Calculated properties

Li₂TaNbO₆ [C2, No. 5]
functional: HSE
remark: doubtful: it includes the strain energy of another functional's geometry
ΔE_mix vs. C2/m LiNbO₃ and C2/m LiTaO₃: 0.605 meV/atom

ordered Rb₂S₀.₅Te₀.₅ [R-3m, No. 166], V_{Rb}× (4-fold site), 24-atom host supercell, chemical potentials taken from the elemental phases
functional: SevenNet-0 (machine-learned potential)
formation energy E_f: 1.9 eV

RuIr [Pmmn], (001) surface, 19.0 Å film
functional: rev-vdW-DF2
E_vac − EF: 5.1 eV

La₂Pd₂Cd [P4/mbm, No. 127]
functional: MACE-MPA-0 (machine-learned potential)
V/N: 25 Å³/atom

Cu2Al3 [P-3m1], (10-10) surface, 3.6 Å film
functional: GGA-PBE
E_vac − EF: 4.3 eV

Li5Al4 [P-3m1], (10-10) surface, 15.4 Å film
functional: PBE+D3(BJ)
E_vac − EF: 3.4 eV

Mg₈S₆SeTe [Cm, No. 8]
functional: GGA-PBE
hole conductivity effective mass (directional harmonic mean): 0.580 mₑ

ZrTiSi2 [Pmn21], (100) surface, 3.7 Å film
functional: WC
remark: doubtful: it includes the strain energy of another functional's geometry
surface energy σ: 2.1 J m-2